First-principles data

* interstitial O near the interface of amorphous Al2O3 on amorphous In3GaZn2O8, 2.2 Å into the amorphous Al2O3 from interface 1, bonded to 1 Al + 1 In + 1 O at charge +2, bonded to 2 Al + 1 In at charge -2: r2SCAN meta-GGA (remark: one site in one model; the glass itself may hold the carrier; not converged with the cell's size; the same calculation in HSE06 missed its lab check) transition level above valence band of amorphous In3GaZn2O8 (0/-1) 0.90 eV
* corundum (aluminum oxide), Cr atom occupying an Al lattice site (Cr_{Al}), charge -2, spin 5/2, about C3 symmetry, nucleus: Al with 6 O at 1.80 to 2.10 Å, 2.87 Å from the atom with the most spin, mean of 3 alike: r2SCAN on HSE06 geometries (remark: the isotropic part lacks core polarization) isotropic ²⁷Al hyperfine coupling a 0.52 MHz, axial ²⁷Al hyperfine coupling b (A∥ = a + 2b) 0.77 MHz
* Ga2O3 (gallium(III) oxide) [R-3c], corundum phase, under uniaxial tensile stress in the [10-10] direction: r2SCAN meta-GGA (remark: not checked against measurements) engineering tensile strain at the peak stress 10 %
* amorphous multicomponent oxide with In, Ga and Zn cations in a mole ratio of 4:1:1, In atom (bonded to 6 O; 3.73 Å from the defect) at interstitial H (charge -1; as H on metal; nearest metals Zn at 1.7 Å, In at 1.9 Å, In at 3.1 Å, Zn at 3.2 Å and In at 3.2 Å): r2SCAN meta-GGA (remark: such values missed their lab check, which had only other elements; a learned potential made the glass; usually not the lowest form at this charge) quadrupole coupling C_Q of ¹¹⁵In 114 MHz, field-gradient asymmetry η 0.73
* gaseous CoCp(thf)⁺, quartet, cation of: (cyclopentadienyl)(tetrahydrofuran)cobalt: B2GP-PLYP-D3(BJ)//ωB97X-D3(BJ) (remark: the doublet is spin-contaminated, so the true gap may differ much) electronic energy of the doublet relative to the quartet 0.72 eV
* single Ir adatom at a densely packed step edge of Nb(110): r2SCAN+rVV10 (remark: this method missed its lab check on barriers; the adatom is metastable, as it's lower once it enters or rearranges the surface; the slab's magnetism may be an artefact) hopping barrier along the step's foot 0.550 eV
* am-In2O3, O atom (bonded to 3 In at 2.05 to 2.08 Å), sample 5, generated by quenching, no defect introduced: LAK on r2SCAN geometries (remark: such values missed their lab check; a learned potential made the glass) quadrupole coupling C_Q of ¹⁷O 4.46 MHz
* W(110) (clean surface), surface W atom (bonded to H and 10 W, and to Si of the adsorbate; level with the adsorbate-free surface's top heavy atom; one of 3 alike) beside intact adsorbed SiH3(NiPr2), areal coverage of 0.88 per square nanometer: PBEsol ΔSCF on r2SCAN+rVV10 geometries (remark: its lab check passed, but had no case like this; partly dissociated, with a bond stretched by over 18%; at best metastable, as a reacted form is lower) core-level W 4f7/2 binding energy (from the Fermi level, calibrated to one measured line) 31.09 eV, core-level W 4f7/2 binding-energy shift (relative to the substrate's own line) -0.30 eV
* a free-standing (001) film of 2 cation layers cut from tetragonal (P42/nmc) Hf0.5Zr0.5O2, indexed on a 3.6 × 3.6 × 5.2 Å cell, Hf and Zr in alternate planes, with 2 H2O taken up on each face per 26 Å² cell: r2SCAN+rVV10 (remark: not checked against measurements; it may have no barrier to the lower form; only metastable) surface stress along the cell's 5.06 Å edge (positive if tensile) -2.03 N/m, surface stress perpendicular to the cell's 5.06 Å edge (positive if tensile) -0.67 N/m, magnitude of the shear surface stress along the cell's 5.06 Å edge 0.94 N/m
* amorphous In-Ga oxide (In:Ga = 1:2), O atom (bonded to 1 In and 2 Ga; 2.81 Å from the defect) at interstitial H (charge +1; as a hydroxyl; nearest metals Ga at 2.3 Å, In at 2.7 Å, Ga at 3.1 Å, In at 3.3 Å and Ga at 3.3 Å): HSE06 on r2SCAN geometries (remark: such values missed their lab check; a learned potential made the glass) quadrupole coupling C_Q of ¹⁷O 5.91 MHz
* amorphous In-Ga-O with In:Ga = 3:1, In atom (bonded to 6 O; 3.06 Å from the defect) at interstitial H (charge +1; as a hydroxyl; nearest metals Ga at 2.5 Å, In at 2.6 Å, In at 2.9 Å, In at 3.0 Å and In at 3.1 Å): LAK on r2SCAN geometries (remark: such values missed their lab check, which had only other elements; a learned potential made the glass) quadrupole coupling C_Q of ¹¹⁵In 108 MHz
* substitutional Sb at a top-layer Co site of the Co/Si-terminated CoSi2(110) surface, Sb shifts off the site during geometry optimization: BEEF-vdW on rescaled rev-vdW-DF2 geometries (remark: the same calculation in rev-vdW-DF2 missed its lab check on pure metals) substitution energy (Sb taken from gaseous SbH3 minus 3/2 H2, Co returned to ferromagnetic solid Co) -0.91 eV, segregation energy (from the like site 3.8 Å deep, negative if this site is favored) -3.40 eV